First-principles data

Cs2ZnO2 (cesium zinc oxide) in #72 / HSEsol / heat of formation -1.31 eV/atom
Sr2Te7O16 in #1 / r²SCAN / heat of formation -1.44 eV/atom
Ag3AuGa4Te8 (silver gold gallium telluride) in #7 / r2SCAN+rVV10 / theoretical density 6.30 g cm⁻³ / energy relative to competing phases 14 meV atom⁻¹ / cohesive energy of the solid 3.12 eV/atom
CaPt2AuB in P4mm / first-order quasi-harmonic phonons in HSE06 (with r2SCAN's k-mesh correction) / HSE06 volume at 300 K including vibrational effects 16.36 Å3/atom / HSE06 share of the thermal expansion from γ > 0 modes offset by γ < 0 modes at 300 K 0.00 %